First-principles data

Task: estimate the r2SCAN + T-matrix and Boltzmann transport result for a Zn_Si center in β-Si₃N₄ (direction-averaged, q = -2, n_def = 1e20 cm⁻³, carrier-phonon scattering not included) (remark: this method missed its lab check on dopants that give free carriers; the defect's scattering is probably a little low; may not be converged in the phonon mesh; this method makes the pure crystal's conductivity far too high).
Answer: defect contribution to the thermal resistivity at room temperature 7.9 m K/kW